Computed values

Within LDA, the (010) surface of SnHfS3 (Pnma) (3.7 Å film) is found to have an electron affinity of 4.46 eV.
an ordered In0.5Ga0.5As(11-20) slab (P3m1) (film 6.2 angstroms in thickness) was studied in r2SCAN, where its mean distance to the nearest neighbour equals 2.487 Å, its distance between the film's outermost nuclei equals 4.753 Å and its shortest distance between two atoms equals 2.411 Å.
Within HSE06, an AlGaInSb3(11-20) slab (P3m1) (film 4.4 angstroms in thickness) is found to have an electron affinity of 3.55 eV.
The point defect Ar_i^{×} in strontium selenogallate (SrGa2Se4) (Cccm) (28-atom host supercell, chemical potentials taken from the elemental phases) was studied in PBEsol, where its formation energy equals 0.66 eV.
A 2D slab of GeIn2Te4 was studied in r2SCAN, where its density of states within about 0.4 eV of the Fermi level equals 0.221 states/eV per atom.
Within PBEsol, Sc3Hf2ZrFeTe2 (Amm2) (remark: doubtful) is found to have a largest spin moment on one atom of 0.104 μB.
Within revTPSS, a (100)-oriented surface of barium zinc oxysulfide (BaZnOS) (Cmcm) (film 3.9 angstroms in thickness) (remark: doubtful: it includes the strain energy of another functional's geometry) is found to have a surface energy of 0.49 J/m².
Within PBEsol+D3, the point defect Ga_Se^{×} (site 1 of 2) in γ-gallium selenide (in-plane strain: +2% biaxial, plane: (0001), cell size: 28 atoms, μ_Se at the Se-rich limit) (remark: doubtful: it includes the strain energy of another functional's geometry) is found to have a formation energy of 4.04 eV.
an Al3Hf2(100) slab (Fdd2) (film 9.5 angstroms in thickness) was studied in LDA, where its work function equals 4.15 eV.
Within PBEsol, SnHfGeSi3N8 (Pm) is found to have an electron effective mass of 0.35 electron masses.
Within WC, a slab cut parallel to the (111) plane of strontium hydride (SrH2) (with a thickness of about 10 Å) is found to have a calculated band gap of 1.44 eV.
Within PET-OMat-S (machine-learned potential), Mg6SiSnGe (Imm2) is found to have a shear modulus (Hill average) of 32.64 GPa, a Young's modulus (Hill average) of 77.85 GPa, a highest zone-centre vibration of the computed cell of 285.6 cm⁻¹, an energy of mixing from Mg6SiGe2 and Mg6SiSn2 in the Immm structure of 7.038 meV/atom, a Poisson's ratio (Hill average) of 0.193 and a longitudinal speed of sound in a polycrystal of 5.430 km/s.
Within r2SCAN, a 2D slab of ordered GaSe0.5S0.5 (P3m1) (N = 3 layers) is found to have a calculated band gap of 1.94 eV.
A 2D slab of Ge5SiAsP5 (Cm) (N = 3 layers) was studied in r2SCAN+D3(BJ), where its cleavage energy equals 0.36 J/m².
Ta substituting for W (next to 6 Te) in WSeTe (P-6m2) (25% Ta) was studied in LDA (remark: doubtful: the moment doesn't fit the electron count, so bands are partly filled on this k-mesh), where its net spin moment of the cell equals 0.669 μB and its largest spin moment on one atom equals 0.220 μB.
ordered PbS0.5Se0.5 (R-3m) was studied in PBEsol, where its lattice constant a equals 4.241 Å, its lattice constant c equals 20.77 Å, its density equals 8.092 g/cm³, its mean distance to the nearest neighbour equals 2.979 Å and its shortest distance between two atoms equals 2.960 Å.